Crystal & Case & Theory & Remark & Result \\
\hline
gaseous MoBr5⁻ & triplet, anion of: molybdenum pentabromide & ωB97X-D3(BJ) & - & Mo Hirshfeld charge 0.41 e; lowest Br Hirshfeld atomic charge -0.38 e; most positive Hirshfeld charge on a single Br atom -0.22 e; Hirshfeld spin density on Mo 1.67; minimum Hirshfeld spin population on any Br atom 0.04; most positive spin population of an individual bromine atom from Hirshfeld analysis 0.11 \\
gaseous MoF5(SMe)⁺ & doublet, cation of: pentafluoro(methanethiolato)molybdenum & ωB97X-D3(BJ) & - & Mo Hirshfeld charge 1.17 e; lowest F Hirshfeld atomic charge -0.13 e; most positive Hirshfeld charge on a single F atom -0.10 e; Hirshfeld charge on the methanethiolato ligand 0.45 e; Hirshfeld spin density on Mo 0.01; minimum Hirshfeld spin population on any F atom -0.01 \\
gaseous MoMeCl⁻ & sextet, anion of: chloro(methyl)molybdenum & ωB97X-D3(BJ) & - & Mo Hirshfeld charge 0.02 e; Hirshfeld fragment charge of the CH3 ligand -0.48 e; Cl Hirshfeld charge -0.54 e; Hirshfeld spin density on Mo 4.71; Hirshfeld spin population on CH₃ 0.16; Hirshfeld spin density on Cl 0.14 \\
gaseous Mo(PhEt)⁺ & doublet, cation of: (ethylbenzene)molybdenum & ωB97X-D3(BJ) & - & Mo Hirshfeld charge 0.69 e; Hirshfeld charge on the ethylbenzene ligand 0.32 e; Hirshfeld spin density on Mo 0.96; Hirshfeld spin population on the ethylbenzene ligand 0.04 \\
gaseous MoCl4(NCMe)⁻ & quartet, anion of: (acetonitrile)tetrachloromolybdenum & ωB97X-D3(BJ) & - & Mo Hirshfeld charge 0.43 e; lowest Cl Hirshfeld atomic charge -0.41 e; most positive Hirshfeld charge on a single Cl atom -0.35 e; Hirshfeld charge on the acetonitrile ligand 0.13 e; Hirshfeld spin density on Mo 2.43; minimum Hirshfeld spin population on any Cl atom 0.11 \\
gaseous MoCl3(OMe) & name: trichloro(methoxo)molybdenum & ωB97X-D3(BJ) & - & Mo Hirshfeld charge 0.69 e; lowest Cl Hirshfeld atomic charge -0.20 e; most positive Hirshfeld charge on a single Cl atom -0.19 e; total Hirshfeld charge of the OCH₃ ligand -0.09 e; Hirshfeld spin density on Mo 1.55; minimum Hirshfeld spin population on any Cl atom 0.10 \\
gaseous MoCl⁺ & quintet, cation of: molybdenum monochloride & ωB97X-D3(BJ) & - & Mo Hirshfeld charge 1.09 e; Cl Hirshfeld charge -0.10 e; Hirshfeld spin density on Mo 3.79; Hirshfeld spin density on Cl 0.21 \\
gaseous Mo(iPrCp)H⁺ & quartet, cation of: hydrido(isopropylcyclopentadienyl)molybdenum & ωB97X-D3(BJ) & a ground state's spin is unsure & Mo Hirshfeld charge 0.69 e; Hirshfeld charge on the isopropylcyclopentadienyl ligand 0.46 e; Hirshfeld charge of the lone H atom attached to the central Mo atom -0.15 e; Hirshfeld spin density on Mo 2.68; Hirshfeld spin population on the isopropylcyclopentadienyl ligand 0.27; Hirshfeld ρ$_{s}$ of the terminal H at the central Mo 0.04 \\